DFT results

- initially bare amorphous InGaZnO4, after adsorbing 12.0 HF per nm², 1.16 nm² cell: r2SCAN+rVV10 (remark: a rebuilt layer, which a real surface needn't reach; one patch of a glass that a learned potential made) Q_Bader (mean) of added F bound to 1 Ga -0.77 e, d(F-Ga), mean for added F bonded to 1 Ga 1.827 Å
- methylated amorphous SiO2 with 2.8 × 10¹⁴ Si-CH3/cm² and 1.4 × 10¹⁴ OH/cm² (SiOCH model), reaction O-H* + SiH2I2 → O-SiHI2* + H2, 1.45 nm² cell: ωB97M-V//r2SCAN+rVV10 (remark: not checked against measurements; one patch of a glass that a learned potential made; the slab may have a lower form) final-state energy with products adsorbed, relative to reactants at infinite separation -1.37 eV, overall energy change of reaction from isolated reactants to isolated products -1.32 eV, desorption energy of the gaseous by-product 0.05 eV
- the gas-phase reaction WF4 + SiH4 → WHF3 + SiH3F: r2SCAN-D4//PBE0-D3(BJ) (remark: not checked against measurements; the products need a change of spin; oxidative addition wasn't searched) ΔH‡ (298 K), one step, relative to separated reactants 42.3 kJ/mol
- reaction of adsorbed NH3 with adsorbed Cl to give adsorbed NH2 and adsorbed HCl on Ni-terminated δ-Ni2Si(100), indexed with b < a < c: RPBE//rev-vdW-DF2 reaction barrier referenced to the separately adsorbed reactants 1.50 eV
- dissociation of adsorbed CH2CCHC into adsorbed CHCCHC and H on Ru(10-11): harmonic transition-state theory on RPBE//rev-vdW-DF2 log10 of the forward rate constant in s⁻¹ at 200 °C 9.8, log10 of the forward rate constant in s⁻¹ at 300 °C 10.4, log10 of the forward rate constant in s⁻¹ at 400 °C 10.8, 300 °C reverse rate constant per site at unit coverages, log10(k/s⁻¹) 7.0
- Si2H6 on a Si(100)-(2×1) slab whose dimer atoms each carry one Cl, coverage 0.85 per nm², intact: rev-vdW-DF2//r2SCAN+rVV10 (remark: not checked against measurements; at best metastable, as a reacted form is lower in r2SCAN+rVV10) E_ads (negative for stable adsorption) -0.22 eV
- gas-phase reaction Li(iPr-fmd) → Li + iPr-fmd, iPr-fmd: N,N'-diisopropylformamidinato: PBE0-D3(BJ) (remark: not checked against measurements) ΔH_diss(298 K) of the bond 363.5 kJ/mol, reaction entropy at 298 K and 1 bar 137 J/(mol K)
- NH2/NH-terminated β-Si3N4(0001) (6.0 NH2 nm⁻², 6.0 NH nm⁻²), reaction N-SiH(NMe2)2* + H → N-Si(NMe2)2* + H2 (hydrogen abstraction by a radical; following N-H* + SiH(NMe2)3 → N-SiH(NMe2)2* + HNMe2; the grafted Si is bonded to one NH of the surface), 1.50 nm² cell: RPBE//r2SCAN+rVV10 (remark: not checked against measurements; no saddle was found) overall activation energy, largest rise from any state to a later one, with desorption included 0.00 eV
- amorphous Al2O3 film surface with an areal OH density of 7.2/nm², MoO2Cl2 adsorbed on a full inhibitor layer of hexamethyldisilazane (bound by SiMe3(NHSiMe3) + H* → SiC3H9* + SiC3H11N; 2.7 per nm²), less one molecule per cell,, 1.11 nm² cell, gas at 10 Pa: transition-state theory on r2SCAN+rVV10 (remark: not checked against measurements; one patch of a glass that a learned potential made; the slab has a lower form; with estimated vibrations) log10 θ_mol,eq (fractional, non-reactive) at 400 °C -4.4
- Hf0.5Zr0.5O2:Sc (Pca2₁, 6.25% cation-site substitution, 1.56% of O sites vacant for charge balance), (001) film at -2% biaxial strain, one quasi-random Hf15Zr15Sc2O63 cell, lowest unconstrained path found for polarization reversal in 32 formula units: r2SCAN+rVV10 (remark: not checked against measurements; the path passes a structure below both polar states) switching barrier Eb 29.2 meV per formula unit
- gas-phase dissociation Mo(EtCp)2H → Mo(EtCp)H + EtCp: ωB97M-V//ωB97X-D3(BJ) (remark: not checked against measurements; a ground state's spin is unsure) BDE at 0 K 4.99 eV
- zinc-blende GaAs (F-43m), Ba on Ga's site, with the pure elements as reservoirs: HSE (remark: not converged with the cell's size; not checked against measurements) E_f(q = +1, EF = E_VBM) 1.66 eV
- substitutional Cl at the Si site 2.6 Å below the Si-terminated (011) surface of MnP-type RhSi, axes b < a < c: r2SCAN+rVV10 on rescaled rev-vdW-DF2 geometries (remark: the same calculation in rev-vdW-DF2 missed its lab check on pure metals) substitution energy of Cl for Si (Cl referenced to gas-phase HCl minus ½ H2, Si to solid Si) 4.26 eV, segregation energy ΔE_seg referenced to a like site 4.2 Å beneath the surface (negative values favour this site) 0.70 eV
- Mo (Im-3m), in tension along [110], other stresses relaxed: r²SCAN minimum acoustic wave modulus ρv_min² (15% strain in tension) 29.4 GPa, minimum acoustic wave modulus ρv_min² (20% strain in tension) 13.6 GPa
- amorphous MoO3 with an OH density of 4.1 nm⁻², as a model of native Mo oxide, H2O adsorbed on a full inhibitor layer of acetylacetone (enol) (bound by Hacac + OH* → C5H7O2* + H2O; 4.1 per nm²), 1.46 nm² cell: ωB97M-V//r2SCAN+rVV10 (remark: r2SCAN+rVV10 missed its lab check on layers' densities and losses; includes a rearrangement of the surface; one patch of a glass that a learned potential made; the inhibitor has turned some surface atoms into loose molecules, and may etch) energy of molecular adsorption, with negative values meaning bound -0.97 eV
- one As atom replacing one Si atom 0.6 Å under the Si-terminated (111) face of TiSi2 in the C54 structure, axes a < b < c: rev-vdW-DF2 (remark: this method missed its lab check on pure metals; the clean surface is partly reconstructed) substitutional incorporation energy (As source: gaseous AsH3 minus 3/2 H2, Si sink: crystalline Si) -1.44 eV, segregation energy ΔE_seg referenced to a like site 4.4 Å beneath the surface (negative values favour this site) -0.71 eV
- Pca2₁ HfO2 with Gd on 3.12% and Nb on 3.12% of the cation sites, stress-free, one quasi-random Hf30GdNbO64 cell: r2SCAN+rVV10 volume per cation 33.27 Å³, mean polar displacement of the anions from their fluorite sites 0.287 Å
- cobalt at the coincidence interface of copper (111) with silicon-terminated 3C-SiC(111), one solute atom per 0.72 nm², matched at 13:9 surface cells, rotated by 13.9°, SiC strained by -1.4% and -1.4%: r²SCAN (remark: not checked against measurements; an idealized interface, with no sites tried inside the SiC; the conductor would break within itself first) surface segregation energy, substitutional solute in bulk Cu to the Cu fracture surface, negative if bound 0.01 eV
- amorphous In-Ga-Zn oxide (In:Ga:Zn = 4:1:1), O atom (bonded to 3 In and 1 Zn; 2.98 Å from the defect) at an O vacancy (charge +2; the missing O was bonded to 2 In, 1 Ga and 1 Zn; nearest metals Ga at 2.3 Å, In at 2.3 Å, In at 2.5 Å, Zn at 2.7 Å and In at 3.6 Å): r²SCAN (remark: not checked against measurements; a learned potential made the glass; includes a lasting rearrangement of the glass; without the cell's charged background, about 0.2 eV higher per unit of positive charge; with the core hole its sign may differ) initial-state oxygen 1s core-electron binding energy minus its mean value in the film without defects -0.06 eV, initial-state chemical shift of the O 1s XPS binding energy from the same atom's defect-free value -0.22 eV
- Nb solute atom at a CSL interface of Mo(110) and Ru(0001), substituting for Mo 1.2 Å from the interface plane, one solute atom per 1.05 nm², matched at 15:16 surface cells, rotated by 24.7°, Ru strained by 3% and 0.9%: r²SCAN (remark: not checked against measurements; an idealized interface, with no sites tried inside the Ru) segregation energy relative to a substitutional site in bulk Mo (negative = favorable segregation) -0.08 eV
- reaction RuF5* + Si* → RuF4* + SiF* on Ru/Si-terminated CsCl-type RuSi(110): rev-vdW-DF2 (remark: this method puts whole depositions too far uphill) ΔE of reaction with adsorbates at infinite separation -1.68 eV
- the aqueous cleavage of the Si-O bond of Si(OPO(OH)2)(OSiH3)2-OSiH3 (a cluster model of SiO2) by H3PO4, 3 further explicit waters, etchant at 1 mol/L, associative path: ωB97M-V/C-PCM//B3LYP-D4 (remark: this method missed its lab check; the change with temperature is unreliable) decadic logarithm of the Eyring–Polanyi rate per bond in s⁻¹ at 80 °C with etchant at 1 mol dm⁻³ 6.1, decadic logarithm of the Eyring–Polanyi rate per bond in s⁻¹ at 160 °C with etchant at 1 mol dm⁻³ 5.0
- bcc Mo(110) / 7.5 N atoms per nm² / CsCl-type NiAl(110) junction, listed from the bottom up, matched at 9:6 surface cells, strained by up to 2.5%, each crystal's close-packed rows turned from the last one's by 16°: LAK + Landauer transport (remark: the same calculation in r2SCAN missed its lab check on sharp joins of pure metals; an idealized interface; a lower structure may exist) resistance-area product 1.63 fΩ m², R̄ (incident from bottom Mo) 63.9 %, mean backscattering probability for electrons from the upper NiAl 63.1 %, Landauer conductance divided by cross-sectional area 0.3888 ×10¹⁵ S/m²
- silicon substituting for zinc together with added hydrogen near the amorphous HfO2/amorphous InGaZn4O7 interface, 2.3 Å into the amorphous InGaZn4O7 from interface 1: HSE (remark: one site in one model; not checked against measurements) E_bind (> 0 if bound) relative to interstitial H 5.8 Å into amorphous InGaZn4O7, EF at VBM (a-InGaZn4O7) 0.04 eV, binding energy of H relative to interstitial H at 5.8 Å into the amorphous InGaZn4O7, positive for bound, EF at the a-InGaZn4O7 midgap 0.04 eV, binding energy (positive if bound) relative to interstitial H 5.8 Å into the amorphous InGaZn4O7, Fermi level at the CBM of amorphous InGaZn4O7 0.04 eV
- the reaction cyclo[CH(SiH)CHCHCHCH]* → (Cp)* + SiH* on Si-terminated ZrSi2(021) (axes c < a < b): r2SCAN+rVV10//rev-vdW-DF2 (remark: not checked against measurements) ΔE of reaction with adsorbates at infinite separation -0.48 eV
- Ti(NH3)Cl4* → Ti(NH2)Cl4* + H* on N/Ti-terminated TiN(100): r2SCAN+rVV10//rev-vdW-DF2 (remark: this method puts whole depositions too far uphill) ΔE of reaction with adsorbates at infinite separation 0.73 eV
- HfO2 in the polar orthorhombic Pca2_1 phase, (111) film at -2% biaxial strain, uniform polarization reversal with oxygen crossing the cation planes, through Pbcm: GGA-PBEsol (remark: the same calculation in r2SCAN+rVV10 missed its lab check; real films switch at far lower fields) homogeneous-switching coercive field from the path's steepest slope, forward 17.0 MV/cm, Ec (intrinsic, max. path slope, backward) 17.0 MV/cm
- bixbyite In2O3 (Ia-3), diffusion of interstitial chlorine, path: the lowest for long-range travel, charge -1: HSE (remark: not checked against measurements) lowest eigenvalue of the saddle-point elastic dipole tensor relative to the orientation-averaged ground state (positive for lattice expansion) -6.7 eV, ΔP2 (ΔP1 ≤ ΔP2 ≤ ΔP3), principal values of the saddle-point elastic dipole minus the orientation-averaged ground-state dipole, positive = expansive -4.0 eV, ΔP_max, largest principal elastic dipole of the transition state after subtracting the orientation-averaged ground-state dipole (positive for dilatation of the crystal) 2.1 eV
- free pair of neutral neon and gallium atoms, lowest electronic state found, spin-unrestricted: scalar-relativistic r2SCAN expectation value of S² at a separation of 2.8 Å 0.76
- gas-phase dissociation HMe-amd⁺ → CH3NCCH3⁺ + NHMe, parent molecule: N,N'-dimethylacetamidine: ωB97M-V//ωB97X-D3(BJ) (remark: not checked against measurements) dissociation energy D_0 1.61 eV
- MeOH adsorbed on bare bixbyite Y2O3(111), coverage 0.52 per nm², intact: HSE06-D3//r2SCAN+rVV10 (remark: at best metastable, as a reacted form is lower in r2SCAN+rVV10) E_ads (negative for stable adsorption) -1.12 eV
- gas-phase ion-pair formation e⁻ + EtNH2 → CH3CHNH2⁺ + H⁻ + e⁻, parent molecule: ethylamine: ωB97M-V//ωB97X-D3(BJ) (remark: not checked against measurements) thermodynamic threshold (T = 0 K) 8.71 eV